At the DFT (PBEsol) level, K2NaN9 [C2/m] shows a density of 1.743 g/cm³, a mean distance to the nearest neighbour of 1.567 Å, a lattice constant a of 6.901 Å, a lattice constant b of 11.96 Å, a lattice constant c of 5.736 Å and a β of the conventional cell of 113.9 °.
At the DFT (PBEsol) level, Cu3TaSeS3 [R3m] shows a density of 5.530 g/cm³, a mean distance to the nearest neighbour of 2.326 Å, a lattice constant a of 7.819 Å, a lattice constant c of 9.303 Å, a mean distance from S to its 4 nearest neighbours of 2.321 Å and a mean distance from Se to its 4 nearest neighbours of 2.462 Å.
At the DFT (PBE) level, Ta3Nb [Fm-3m] shows a density of 14.47 g/cm³, a mean distance to the nearest neighbour of 2.872 Å, a lattice constant a of 6.632 Å, a mean distance from Nb to its 8 nearest neighbours of 2.872 Å and a mean distance from Ta to its 8 nearest neighbours of 2.872 Å.
At the DFT (r2SCAN) level, In3Al3AsP5 [Cm] shows a density of 3.883 g/cm³, a mean distance to the nearest neighbour of 2.416 Å, a lattice constant a of 20.96 Å, a lattice constant b of 4.033 Å, a lattice constant c of 6.629 Å and a β of the conventional cell of 90.11 °.
According to DFT (PBEsol), Sn2ZrTiO6 [P4mm] has a density of 5.819 g/cm³, a mean distance to the nearest neighbour of 1.995 Å, a lattice constant a of 5.544 Å, a lattice constant c of 4.388 Å and a mean distance from Sn to its 8 nearest neighbours of 2.622 Å.
According to DFT-LDA, Ge2S3Se [R-3m] has a density of 4.589 g/cm³, a mean distance to the nearest neighbour of 2.422 Å, a lattice constant a of 6.963 Å, a lattice constant c of 16.57 Å and a mean distance from Ge to its 6 nearest neighbours of 2.432 Å.
According to DFT (PBE), InW3 [Fm-3m] has a density of 16.13 g/cm³, a mean distance to the nearest neighbour of 2.814 Å, a lattice constant a of 6.499 Å, a mean distance from W to its 8 nearest neighbours of 2.814 Å and a mean distance from In to its 8 nearest neighbours of 2.814 Å.
At the DFT (PBEsol) level, Cs2CrFeCl6 [C2/m] shows a density of 3.766 g/cm³, a mean distance to the nearest neighbour of 2.649 Å, a lattice constant a of 12.40 Å, a lattice constant b of 7.190 Å, a lattice constant c of 5.798 Å and a β of the conventional cell of 90.20 °.
At the DFT (PBEsol) level, Zr2AuSe4 [Fd-3m] shows a density of 6.839 g/cm³, a mean distance to the nearest neighbour of 2.567 Å, a lattice constant a of 11.05 Å and a mean distance from Au to its 4 nearest neighbours of 2.516 Å.
At the DFT (PBE) level, Cs2Au2I5Br [Fmm2] shows a density of 5.222 g/cm³, a mean distance to the nearest neighbour of 2.955 Å, a lattice constant a of 11.86 Å, a lattice constant b of 12.48 Å, a lattice constant c of 11.81 Å and a mean distance from Br to its nearest neighbour of 2.540 Å.
According to DFT (PBEsol), CuMgZnGaS4 [I-4] has a density of 3.732 g/cm³, a mean distance to the nearest neighbour of 2.313 Å, a lattice constant a of 5.399 Å, a lattice constant c of 10.72 Å, a mean distance from Zn to its 4 nearest neighbours of 2.320 Å and a mean distance from Mg to its 4 nearest neighbours of 2.427 Å.
According to DFT (PBEsol), zinc blende SiGe has a density of 3.897 g/cm³, a mean distance to the nearest neighbour of 2.406 Å, a mean distance from Ge to its 4 nearest neighbours of 2.406 Å and a mean distance from Si to its 4 nearest neighbours of 2.406 Å.